* NiSi (Pnma), Ca on Si's site: PBEsol on r2SCAN geometries (remark: not checked against measurements) solution energy of Ca relative to bulk Ca and bulk Si 1.92 eV
* reaction of H3PO4 with In(OH)2(H2O)–NH2 (model compound for InN) that cleaves the In–N linkage in aqueous solution, extra explicit waters: 3, etchant: 1 M, path: new group binds to the metal first: ωB97M-V/C-PCM//B3LYP-D4 (remark: this method missed its lab check; the metal has fewer neighbors than in many solids, so may react far more easily than its film; the metal may hold too few waters; ωB97M-V's barriers on metals are below measured ones) ΔG‡(25 °C, largest rise from reactants or any earlier minimum) 54.9 kJ/mol, per-bond log10 TST rate (rate in s⁻¹) for 1 M etchant at T = 25 °C 3.2
* zinc-blende GaAs (F-43m), vacancy of Ga next to interstitial H, net spin 1 μB at charge -1 and 0 μB at charge -2: HSE06 (remark: such barriers missed their lab check, and real ones can be far lower) classical electron trapping barrier from configuration-coordinate potential energy curves, defect charge -1 before capture 0.75 eV, Marcus barrier for electron capture in charge state -1 1.12 eV, hole capture barrier from Marcus theory (initial charge state -2) 0.20 eV
* layered hexagonal (held flat) AlN with Zn on 8.33% of the cation sites and Hf on 8.33% of the cation sites, clamped to the wurtzite phase's (0001) plane at +2% biaxial strain, one quasi-random Al40Zn4Hf4N48 cell: HSE06 on r2SCAN+rVV10 geometries (remark: not checked against measurements) highest occupied level with respect to that of the wurtzite film, using the anions for alignment 0.75 eV, conduction band minimum relative to that of the wurtzite film, aligned at the anions 0.39 eV
* amorphous In-Ga-Zn-O (In:Ga:Zn = 2:3:1), O atom (neighbours Ga at 1.90 Å (which has 3 O), In at 2.15 Å (6 O), In at 2.20 Å (5 O); 3.25 Å from the defect) at an O vacancy (charge 0; the missing O was bonded to 2 Ga and 1 Zn; nearest metals Ga at 1.6 Å, Ga at 1.7 Å, Zn at 2.7 Å, Ga at 3.4 Å and Zn at 3.5 Å): r2SCAN with a full core hole (remark: such values missed their lab check; a learned potential made the glass) ΔE_onset (O K-edge XAS, relative to the same atom without the defect) -0.29 eV, O K-edge absorption centroid shift relative to the same atom without the defect 0.06 eV
* corundum (Al2O3), C(O)–Hf(Al) center, charge +1, atom: C with 1 O at 1.73 Å, 3 Al at 1.97 to 2.01 Å and 1 Hf at 2.17 Å, part of the defect: r2SCAN ΔSCF (remark: such values missed their lab check) initial-state term of ΔE_B(C 1s) (reference: C on the Al site, defect charge +1) -7.79 eV
* MoC (P-6m2), Sn migration by the vacancy mechanism, on C's site, paired with a vacancy of C, rich limits set by the pure elements or spontaneous vacancies, ignoring other compounds: r2SCAN (remark: this method missed its lab check; an upper bound; diffusion in real samples may be far faster) Q with thermal equilibrium vacancies (Mo-rich limit) 4.30 eV, Q with thermal equilibrium vacancies (C-rich limit) 4.73 eV
* WSi2 (I4/mmm), Y diffusion via vacancies, W sublattice, paired with V_W, rich limits at the elemental references or the onset of spontaneous vacancy formation, other compounds not considered: RPBE on r2SCAN geometries (remark: the same calculation in r2SCAN missed its lab check; may not be converged with the cell's size; an upper bound; diffusion in real samples may be far faster) Q with thermal equilibrium vacancies (W-rich limit) 8.32 eV, Q with thermal equilibrium vacancies (Si-rich limit) 7.41 eV
* post-reaction complex for the gas-phase ligand metathesis TiHCl3 + AlH3 → TiH2Cl2 + AlH2Cl, in the singlet electronic state: PBE0-D3(BJ)//ωB97X-D3(BJ) (remark: not checked against measurements) H − H(separated reactants) at 298 K -122.0 kJ/mol
* tetragonal (P4mm) BaTiO3(001) sandwiched between short-circuited Pt(001) electrodes, N = 17 cation planes, TiO2-terminated, fcc Pt with the film's in-plane lattice constant, sharp-interface single-domain model, Al on all terminal cation sites of the top interface, P oriented from the bottom interface toward the top: RPBE on r2SCAN+rVV10 geometries (remark: the same calculation in HSE06 missed its lab check; carriers spilled into the film in r2SCAN+rVV10, so barriers and fields reflect a pinned band edge, not the interface) Schottky barrier for electrons Φ_Bn (P away from the contact) 0.27 eV, electron Schottky barrier height with polarization pointing toward the interface -0.24 eV, Schottky barrier for holes Φ_Bp (P away from the contact) 1.63 eV, hole barrier height for polarization directed toward the interface 2.14 eV
* amorphous indium gallium oxide with an atomic In:Ga ratio of 1:5, O atom (bonded to 3 Ga; 2.81 Å from the defect) at interstitial H (charge -1; as H on metal; nearest metals Ga at 1.5 Å, In at 2.2 Å, Ga at 2.7 Å, Ga at 3.1 Å and Ga at 3.2 Å): LAK on r2SCAN geometries (remark: such values missed their lab check; a learned potential made the glass; usually not the lowest form at this charge) ¹⁷O quadrupole coupling constant (C_Q) 3.57 MHz
* VN (P-6m2), Y diffusion via vacancies, on the V sublattice, in a pair with one V vacancy: RPBE on r2SCAN geometries (remark: not checked against measurements; a structure wasn't relaxed in its final electronic state; activation energies built on it missed their lab check) E_m in the (001) plane 2.80 eV, upper limit on the migration energy for diffusion in all three dimensions 2.99 eV, E_saddle,max (solute hops) − E_min (solute–vacancy pair) 1.14 eV
* CF2 adsorption complex on clean Au(111), non-dissociative adsorption, θ = 0.86 nm⁻²: r2SCAN+rVV10 (remark: the real surface's reconstruction is left out) min. d(C–Au), adsorbate C to surface Au 2.13 Å, largest change in carbon-fluorine bond length on adsorption 0.027 Å
* amorphous InGaZnO4 of low density (5.24 g/cm³), Zn atom (bonded to 4 O; to 5 O without the defect; 2.55 Å from the defect) at an O vacancy with one H 4.2 Å away (charge -1; as H on metal; the missing O was bonded to 2 In and 1 Zn; the metals nearest to the vacant site are In at 1.6 Å, In at 1.8 Å, Zn at 2.2 Å, Zn at 2.6 Å and In at 3.4 Å): HSE06 on r2SCAN geometries (remark: such values missed their lab check; a learned potential made the glass; metals trap two of the electrons, and in HSE06 such forms are almost never as stable as charge +1) C_Q(⁶⁷Zn) -22.1 MHz
* amorphous InGaZnO4 capped with amorphous SiO2, added S atom (bonded to 3 O at 1.53 to 1.56 Å; 2.8 Å into the amorphous InGaZnO4 from the interface) at an O vacancy with added S (charge +6; 2.8 Å into the amorphous InGaZnO4 from the interface) in a stack: HSE06 ΔSCF (remark: atoms' shifts narrowly missed their lab check; one small model of the interface; includes a wider rearrangement of the stack; an unsure alignment; atoms move off their sites; the passivant doesn't stay bonded at the defect) S 2p3/2 photoelectron binding energy E_b (from the a-InGaZnO4 valence-band top, scale anchored to one experimental line) 166.11 eV
* HfO2 (Pca21), La on Hf's site next to Ta on Hf's site, charge -1, spin 1/2, about C1 symmetry, nucleus: O with 2 Hf at 2.06 to 2.16 Å, 1 Ta at 2.17 Å and 1 La at 2.89 Å, 2.17 Å from the atom with the most spin: r2SCAN on HSE06 geometries (remark: the electron may be partly the host's own) ¹⁷O quadrupole coupling constant 1.33 MHz, local spin population from Voronoi analysis 0.046 electrons
* α-In2Se3-like In2Te3 homobilayer in AbBcA BaCcB registry (bottom layer tetrahedral side down, top layer tetrahedral side up), stacking listed bottom to top, anions in uppercase: rev-vdW-DF2 (remark: not checked against measurements; a layer's own planes slip at some shifts, so it may keep its form only by symmetry; sensitive to the choice of valence shells) vertical distance between the nearest atomic planes of adjacent layers 2.990 Å
* nitrogen vacancy near the Si3N4/Si(001) interface, depth in a-Si3N4 = 2.1 Å, relative to interface 1: HSE06 (remark: one site in one model; one charge is only metastable; the defect moves or rebonds away from this site; this method missed its lab check) +1/0 trap level above the silicon valence band edge 1.87 eV, +1/-1 trap level above the silicon valence band edge 1.61 eV
* holmium-doped HfO2, antipolar orthorhombic phase (Pbca), 6.25% of cation sites doped, 1.56% of oxygen sites vacant as compensation, zero pressure, one Hf30Ho2O63 SQS: r2SCAN (remark: not checked against measurements) shortest cell edge in the pseudocubic setting 5.038 Å, second-longest pseudocubic lattice parameter 5.084 Å, maximum pseudocubic lattice parameter 5.245 Å
* 4H-SiC, As(Si)–P(C) center, C_h–Si_k site pair, total magnetization 1 μ_B (q = +1) and 0 μ_B (q = 0): r2SCAN (remark: one charge is never the lowest (negative U); the same atoms are lower as another defect; such values missed their lab check) relaxation energy in charge state +1, from the equilibrium geometry of charge state 0 0.64 eV, Huang–Rhys factor S for relaxation in charge state +1 from the geometry of charge state 0 19, effective phonon energy ħΩ in charge state +1, along the +1/0 configuration coordinate 30 meV, relaxation energy in charge state 0, from the equilibrium geometry of charge state +1 0.49 eV, Huang–Rhys factor S for relaxation in charge state 0 from the geometry of charge state +1 13, effective phonon energy ħΩ in charge state 0, along the +1/0 configuration coordinate 32 meV
* near-interface Si dangling bond with three N back-bonds at Si3N4/GaN(1-100), depth in a-Si3N4 = 4.5 Å, relative to interface 1: r2SCAN (remark: one site in one model; the same calculation in HSE06 missed its lab check) effective correlation energy U (negative for negative-U behavior), charge state 0 0.23 eV
* Ge-substituted AlSb (F-43m, 3.12% Ge occupancy on the Sb site, 5.4×10²⁰ cm⁻³), without spin-orbit coupling, r2SCAN+rVV10 cell size and shape kept as before doping, periodically spaced neutral dopants: LAK on r2SCAN geometries (remark: the same calculation in HSE06 missed its lab check) calculated Δ(E_C − E_V) of the pristine host with the same density p of jellium-compensated holes 0.014 eV, optical effective mass of the undoped host with the same number of holes in a jellium background 0.422 m₀, unscreened plasma energy of the undoped host at the same hole concentration with a jellium background 1.32 eV
* FeSi2 (P4/mmm), chemical (antisite) disorder, S = 0.74, where S = 1 is full order and S = 0 a random alloy, magnetic moments started ferromagnetic: PBEsol (remark: not fully relaxed) approx. Fe share of PDOS(E_F) 90 %, approx. Si share of PDOS(E_F) 10 %
* OH-terminated α-cristobalite SiO2(101) with 4.9 single Si-OH groups per nm², band of the O-H stretch of weakly hydrogen-bonded OH bonded to Si (2 modes per cell) at the reacting site after the step O-SiMe3* + HfCl4 → O-HfCl3* + SiMe3Cl (earlier: SiMe3(NMe2) binds at O-H and loses NMe2 as HNMe2), supercell cross-section 1.6 nm²: r2SCAN+rVV10 (remark: such values missed their lab check in r2SCAN+rVV10; the product may have lower forms; rough for a hydrogen-bonded group) anharmonic vibrational frequency in the Morse approximation 3585 1/cm
* Ag(001)/BaTiO3(001)/SrRuO3(001) capacitor, listed top to bottom, with SrO-ended SrRuO3 and tetragonal P4mm BaTiO3, in short circuit, thickness 17 cation planes, TiO2 ending, SrRuO3 (cubic perovskite) and Ag (fcc) strained to fit the film, abrupt monodomain, downward polarization, plane 1 at the top interface: r2SCAN+rVV10 (remark: not checked against measurements) Bader charge averaged over the cations in cation plane 7 2.28 e, Bader charge averaged over the cations in cation plane 8 1.56 e, Bader charge averaged over the cations in cation plane 9 2.28 e, Bader charge averaged over the cations in cation plane 10 1.56 e, Bader charge averaged over the cations in cation plane 11 2.29 e, Bader charge averaged over the cations in cation plane 12 1.56 e
* amorphous gallium zinc oxide with an atomic Ga:Zn ratio of 2:1, O atom (bonded to 2 Ga and 1 Zn at 1.83 to 1.93 Å) (the higher in coupling of 2 such), no defects, quench #8: HSE06 on r2SCAN geometries (remark: such values missed their lab check; a learned potential made the glass) ¹⁷O quadrupole coupling constant (C_Q) 5.46 MHz
* wurtzite AlN (P6_3mc), Li(Al), charge -1, spin 1/2, about C3v symmetry, nucleus: Al with 4 N at 1.85 to 1.91 Å, 4.92 Å from the atom with the most spin, mean of 3 alike: HSE06 (remark: the isotropic part lacks core polarization) ²⁷Al isotropic hyperfine coupling constant 1.14 MHz, axial part b of the aluminum-27 hyperfine interaction (A∥ = A_iso + 2b) 0.61 MHz
* a-La2O3/a-HfO2 interface with a nearby oxygen vacancy, layer: amorphous HfO2, distance from interface 1: 4.3 Å, bonded atoms: 3 Hf: HSE06 (remark: one site in one model; this method missed its lab check) ε(+1/0) − E_VBM, a-La2O3 3.15 eV, energy from the +1/0 transition level up to the amorphous La2O3 CBM 1.58 eV, ε(+1/0) − E_VBM, a-HfO2 3.82 eV, energy from the +1/0 transition level up to the amorphous HfO2 CBM 1.73 eV
* conversion of Mo(N(CH3)2)3(NH3)* to Mo(N(CH3)2)3(NH2)* + H* on the Mo/N-terminated (001) facet of β-Mo2N: harmonic transition-state theory on rev-vdW-DF2 (remark: this method missed its lab check on barriers; the barrier may be too low, as DFT didn't follow the whole path) log10 k_f(200 °C) in s⁻¹ 1.9, log10 k_f(300 °C) in s⁻¹ 3.6, log10 k_f(400 °C) in s⁻¹ 4.8, lg(k_rev/s⁻¹) at 300 °C, site-normalised, unit coverages -6.2
* the gas-phase dissociative electron attachment e⁻ + NbO(OH)(OiPr)2 → NbO(OH)(OiPr)⁻ + OiPr: r2SCAN-D4//ωB97X-D3(BJ) (remark: not checked against measurements) thermodynamic threshold energy at 0 K 3.88 eV
* N-decorated V_O near the interface between amorphous HfO2 and monolayer MoS2, depth in a-HfO2 = 1.1 Å, relative to interface 1: r2SCAN+rVV10 (remark: one site in one model; a metastable level in HSE06; the same calculation in HSE06 missed its lab check) trap level E_t(+2/+1) measured from E_V of the MoS2 monolayer 0.15 eV
* Nb4N3 (I4/mmm), Pt diffusion via vacancies, substitutional on the Nb site, paired with V_Nb: PBEsol on r2SCAN geometries (remark: the same calculation in r2SCAN missed its lab check) E_a for diffusion at constant c_v 2.78 eV